With PBEsol, we obtain for P2RuW (No. 31) (shear strain of +4.5% between the [100] and [001] directions) a calculated band gap of 0.00 eV.
With PBE+D3(BJ), we obtain for GaLiSe2 (No. 187) a lowest optical phonon at the zone centre (negative if imaginary) of -31.79 cm⁻¹.
With HSE06, we obtain for a 2D slab of BrNiS (cell parameters taken from CrSBr) (remark: doubtful: this k-mesh is coarse for a metal) a work function of 5.44 eV.
Calculations on Ge3N2P2 (No. 6) (+2% equibiaxial strain in (001), other strain components zero) with PBE yield a density of states within about 0.4 eV of the Fermi level of 0.146 states/eV per atom and a mean in-plane stress, positive in tension of 3.788 GPa.
With r²SCAN, we obtain for Fe2Mn5O12Sc (No. 12) a magnetic moment of 1.49 μB/atom.
With r2SCAN+rVV10, we obtain for Ge2HfO8Si (No. 6) ((001) biaxial strain, ε = -1.6%) (remark: doubtful: it includes the strain energy of another functional's geometry) an energy relative to the unstrained cell of 3.400 meV/atom.
Calculations on AlCo2W (No. 225) (magnetic moments reversed on every other (110) plane) with SCAN (remark: doubtful: it includes the strain energy of another functional's geometry) yield an energy relative to the ferromagnetic start of 98.58 meV per Co atom.
Calculations on cubic perovskite BaO3Zr (at a pressure of 5 GPa) with GW (G0W0@PBE) yield a calculated smallest direct gap of 4.920 eV. Experimentally, BaO3Zr (cubic perovskite, Pm-3m) at ambient pressure has a smallest direct gap of 5.3 eV (Gamma-Gamma).